DFT results

ωB97M-V/C-PCM//B3LYP-D4 predicts that NH3-mediated Ga–P bond hydrolysis in Ga(OH)2(H2O)–PH2 (GaP cluster model) in water (explicit solvation by 3 extra waters, 1 molar etchant, hydrolytic mechanism) (remark: this method missed its lab check; the metal has fewer neighbors than in many solids, so may react far more easily than its film; the metal may hold too few waters; ωB97M-V's barriers on metals are below measured ones) has a Gibbs energy barrier at 25 °C (largest rise from the reactants or any minimum reached first) of 90.3 kJ/mol and a log10 of the Eyring rate per bond in s⁻¹ (25 °C, 1 mol/L of etchant) of -3.0.
DLPNO-CCSD(T)/CBS//B3LYP-D4 plus ωB97M-V/SMD solvation predicts that Si-O bond breaking by HF(aq) plus H3O⁺(aq) in SiO2 modeled as a Si(OSiH3)3-OH cluster (associative mechanism, 3 additional explicit waters, preformed etchant complex at 1 mol/L) (remark: this method missed its lab check) has a Gibbs energy barrier at 25 °C (largest rise from the reactants or any minimum reached first) of 82.5 kJ/mol and a log10 of the Eyring rate per bond in s⁻¹ (25 °C, 1 mol/L of preassociated etchant) of -1.7.
PBE0-D3(BJ)/SMD//B3LYP-D4 gives Ge–H oxidation in GeH(SiH3)F–H (SiGe cluster model) by H2O2(aq) (multistep oxidation in 1 M etchant with 3 extra explicit solvent waters) (remark: this method missed its lab check; ωB97M-V's barriers for Ge and SiGe are far above those from measured etch rates) a Gibbs energy barrier at 25 °C (largest rise from the reactants or any minimum reached first) of 127.1 kJ/mol and a log10 of the Eyring rate per bond in s⁻¹ (25 °C, 1 mol/L of etchant) of -9.5.
ωB97M-V/C-PCM//B3LYP-D4 gives the aqueous cleavage of the Ge-Ge bond of Ge(OGeH3)3-GeH3 (a cluster model of germanium under its native oxide) by water (3 additional explicit water molecules, pure water, associative mechanism) (remark: this method missed its lab check; ωB97M-V's barriers for Ge and SiGe are far above those from measured etch rates) a Gibbs energy barrier at 25 °C (largest rise from the reactants or any minimum reached first) of 167.6 kJ/mol and a log10 of the Eyring rate per bond in s⁻¹ (25 °C, in pure water) of -16.6.
PBE0-D3(BJ)/SMD//B3LYP-D4 predicts that the aqueous Si–O cleavage reaction between NH2OH (reacting at its O site) and Si(OSiH3)3-OH (a molecular model of SiO2) (3 additional explicit H₂O, etchant at 1 mol L⁻¹, associative reaction path) (remark: this method missed its lab check) has a Gibbs energy barrier at 25 °C (largest rise from the reactants or any minimum reached first) of 82.5 kJ/mol and a log10 of the Eyring rate per bond in s⁻¹ (25 °C, 1 mol/L of etchant) of -1.7.
ωB97M-V/C-PCM//B3LYP-D4 gives the silicon nitride wet-etch step in which aqueous HF with acetic acid breaks the Si-N bond of the model cluster Si(NH2)3-NHSiH3 (associative mechanism, 3 additional explicit waters, preformed etchant complex at 1 mol/L) (remark: this method missed its lab check; probably overstates the barrier, as another protonated group would leave first; ωB97M-V's Si-N barriers are far below those from measured etch rates) a Gibbs energy barrier at 25 °C (largest rise from the reactants or any minimum reached first) of 31.1 kJ/mol and a log10 of the Eyring rate per bond in s⁻¹ (25 °C, 1 mol/L of preassociated etchant) of 7.3.
LC-ωPBE-D3(BJ)/SMD//B3LYP-D4 gives the aqueous cleavage of the Ga-O bond of [Ga(OH)3-OSi(OH)3]⁻ (a cluster model of a silicate of Ga) by H2O2 (keeping its O-O bond) (3 added explicit waters, c(etchant) = 1 mol/L, via initial addition of the new group to the metal) (remark: this method missed its lab check; the metal has fewer neighbors than in many solids, so may react far more easily than its film; the metal may hold too few waters; ωB97M-V's barriers on metals are below measured ones; forms with a further bridge, which can be much lower, were left out) a Gibbs energy barrier at 25 °C (largest rise from the reactants or any minimum reached first) of 67.9 kJ/mol and a log10 of the Eyring rate per bond in s⁻¹ (25 °C, 1 mol/L of etchant) of 0.9.
LC-ωPBE-D3(BJ)/SMD//B3LYP-D4 gives the aqueous cleavage of the Si-N bond of Si(OH)2-NH in the ring Si(OH)2NH(SiH2NH) (a cluster model of silicon nitride) by HF2⁻ (3 further explicit waters, etchant at 1 mol/L, an alternative to the lowest path found, direct path with no adduct) (remark: this method missed its lab check; ωB97M-V's Si-N barriers are far below those from measured etch rates) a Gibbs energy barrier at 25 °C (largest rise from the reactants or any minimum reached first) of 47.5 kJ/mol.
LC-ωPBE-D3(BJ)/SMD//B3LYP-D4 gives the aqueous cleavage of the Si-N bond of Si(SiH3)(NH2)2-NHSiH3 (a cluster model of silicon-rich nitride) by HF (1 M etchant, 3 more waters treated explicitly, associative channel, distinct from the lowest-lying path found) (remark: this method missed its lab check; ωB97M-V's Si-N barriers are far below those from measured etch rates) a Gibbs energy barrier at 25 °C (largest rise from the reactants or any minimum reached first) of 71.5 kJ/mol.
PBE0-D3(BJ)/SMD//B3LYP-D4 predicts that the aqueous-phase reaction of H3PO4 with SiH2(OSiH3)–OSiH3 (hydrogen silsesquioxane cluster model) that breaks the Si–O bond (1 M etchant, 3 more waters treated explicitly, associative channel, distinct from the lowest-lying path found) (remark: this method missed its lab check) has a Gibbs energy barrier at 25 °C (largest rise from the reactants or any minimum reached first) of 69.0 kJ/mol.
DLPNO-CCSD(T)/CBS//B3LYP-D4 plus ωB97M-V/SMD solvation predicts that the aqueous cleavage of the B-N bond of B(OH)2-NHB(NH2)2 (a cluster model of boron nitride) by HF (1 M etchant, 3 more waters treated explicitly, associative channel, distinct from the lowest-lying path found) (remark: this method missed its lab check) has a Gibbs energy barrier at 25 °C (largest rise from the reactants or any minimum reached first) of 72.4 kJ/mol.
r2SCAN-D4/SMD//B3LYP-D4 predicts that Si-O bond breaking by HF(aq) plus H3O⁺(aq) in SiO2 modeled as a Si(OSiH3)2Cl-OSiH3 cluster (associative mechanism, 3 additional explicit waters, preformed etchant complex at 1 mol/L) (remark: this method missed its lab check) has a Gibbs energy barrier at 25 °C (largest rise from the reactants or any minimum reached first) of 72.5 kJ/mol and a log10 of the Eyring rate per bond in s⁻¹ (25 °C, 1 mol/L of preassociated etchant) of 0.1.
ωB97M-V/SMD//B3LYP-D4 gives the aqueous cleavage of the Si-Si bond of SiH2(OH)-Si(GeH3)3 (a cluster model of SiGe) by OH⁻ (3 further explicit waters, etchant at 1 mol/L, associative path) (remark: this method missed its lab check) a Gibbs energy barrier at 25 °C (largest rise from the reactants or any minimum reached first) of 50.7 kJ/mol, a log10 of the Eyring rate per bond in s⁻¹ (25 °C, 1 mol/L of etchant) of 3.9 and a log10 of the second-order Eyring rate constant per bond in L mol⁻¹ s⁻¹ (25 °C, dilute limit) of 5.8.
ωB97M-V/C-PCM//B3LYP-D4 gives HF-induced Si–O bond scission of the SiF3-OB(OH)3⁻ anion, a cluster model for borosilicate glass, in water (3 additional explicit H₂O, etchant at 1 mol L⁻¹, associative reaction path) (remark: this method missed its lab check) a Gibbs energy barrier at 25 °C (largest rise from the reactants or any minimum reached first) of 26.2 kJ/mol and a log10 of the Eyring rate per bond in s⁻¹ (25 °C, 1 mol/L of etchant) of 8.2.
LC-ωPBE-D3(BJ)/SMD//B3LYP-D4 predicts that the aqueous SiH3-Br + HF2⁻ reaction (Si-Br bond broken) (1 M etchant, 3 more waters treated explicitly, associative channel, distinct from the lowest-lying path found) (remark: this method missed its lab check; rough, as a constrained structure stands in for a saddle) has a Gibbs energy barrier at 25 °C (largest rise from the reactants or any minimum reached first) of 32.1 kJ/mol.
DLPNO-CCSD(T)/CBS//B3LYP-D4 plus ωB97M-V/SMD solvation predicts that the aqueous cleavage of the Ge-O bond of GeH2(SiH3)-OH (a cluster model of SiGe) by OH⁻ (3 further explicit waters, etchant at 1 mol/L, associative path) (remark: this method missed its lab check) has a Gibbs energy barrier at 25 °C (largest rise from the reactants or any minimum reached first) of 49.2 kJ/mol and a log10 of the Eyring rate per bond in s⁻¹ (25 °C, 1 mol/L of etchant) of 4.2.